{"formula": "Mg2Zn2Se3Te", "sg": "C2", "xc": "vdW-DF", "hole mass (harmonic mean over directions) [m_e]": 0.369}
{"formula": "WTiPd4", "sg": "P4/mmm", "xc": "LDA", "remark": "doubtful: it includes the strain energy of another functional's geometry", "formation energy [eV/atom]": -0.32}
{"formula": "SrPbCu2O2S2", "sg": "P3m1", "xc": "rVV10", "remark": "without LO-TO splitting", "highest zone-center phonon frequency [cm-1]": 471}
{"formula": "Cs2LiInF6", "sg": "P-3m1", "case": "+0.75% shear strain between [11-20] and [0001]", "xc": "DD-r²SCANH", "calculated smallest direct gap [eV]": 11.22}
{"formula": "MgSc2GeO6", "sg": "R-3", "xc": "HLE16", "mean electron effective mass [m_e]": 1.54}
{"formula": "HfFeIrZn", "sg": "F-43m", "xc": "r2SCAN", "remark": "doubtful: the run may have ended in a false, metastable or unconverged electronic or spin state; without LO-TO splitting", "highest zone-center phonon frequency [cm-1]": 207}
{"formula": "TaSnSi2CGe3", "sg": "Cm", "xc": "mBEEF", "volume [Å³/atom]": 20.6}
{"formula": "tungsten diphosphide (WP2)", "sg": "C2/m", "case": "biaxially strained by +1.5% in the (100) plane", "xc": "PET-OMat-S (machine-learned potential)", "energy relative to the unstrained cell [meV/atom]": 6.950, "mean in-plane stress, positive in tension [GPa]": 4.887}